Computed values

orthorhombic Rh₅Ta₃ (Cmmm, No. 65) by DFT-PBEsol → density of states within about 0.4 eV of the Fermi level 0.759 states/eV per atom
orthorhombic AlCa₂Si₃ (Imm2, No. 44) by HISS → computed band gap 0.00 eV
MgSe2 (R-3m), +2.4% biaxial strain in the (0001) plane by DFT (LDA) (remark: without LO-TO splitting) → top optical phonon 272 cm⁻¹
Ga2Al2P3Sb (P3m1) by DFT (r2SCAN) (remark: without LO-TO splitting) → top optical phonon 437 cm⁻¹
monoclinic K₃Cs₂FrBr₆ (C2/m, No. 12) by DFT (r2SCAN) → mean electron mass 0.38 electron masses
tetragonal Au₄AgMg₂ (I4/mmm, No. 139) by DFT (r2SCAN) → volume 18.8 Å³ per atom
orthorhombic AgCNS, biaxially strained by -1% in the (001) plane by DFT-PBEsol → lowest optical phonon at the zone centre (negative if imaginary) 17.71 cm⁻¹, mean electronic relative permittivity 4.146, long-wavelength refractive index (mean over directions) 2.036
monoclinic GaNaRb₂I₄ (P2/m, No. 10) by DFT (r2SCAN) → mean electron mass 0.55 electron masses
tetragonal Sr₄As₂N (I4/mmm, No. 139) by optB88-vdW (remark: doubtful: the average over energy may be far from the value at the Fermi level itself, and can even change the other way) → density of states within about 0.2 eV of the Fermi level 0.706 states/eV per atom
orthorhombic Y₄S₃O₄ (Amm2, No. 38) by DFT (r2SCAN) → mean electron mass 0.37 electron masses
cubic InTaF₆ (Fm3̄m, No. 225) by WC → computed band gap 3.56 eV
rhombohedral RhLu₂MgO₆ (R3̄, No. 148) by DFT-PBEsol (remark: without LO-TO splitting) → top optical phonon 668 cm⁻¹
Ca2PdCuN2 (Pmmm) by PET-OMat-S (machine-learned potential) → shear modulus (Hill average) 45.10 GPa, Young's modulus (Hill average) 116.7 GPa, Poisson's ratio (Hill average) 0.293, longitudinal speed of sound in a polycrystal 5.700 km/s, transverse speed of sound in a polycrystal 3.082 km/s, elastic Debye temperature 404.6 K
rhombohedral GaSF (R3m, No. 160) by CHGNet 0.3.0+D3(BJ) (machine-learned potential) (remark: without LO-TO splitting) → top optical phonon 598 cm⁻¹
GaAl3PAs3 (Cm), -1% biaxial strain in the (010) plane by DFT (r2SCAN) → static permittivity 10.6
1T-PtSe₂ (P3̄m1, No. 164), +1.5% strain applied along the [112̄0] axis by r²SCAN+D3(BJ) → lowest optical phonon at the zone centre (negative if imaginary) 172.4 cm⁻¹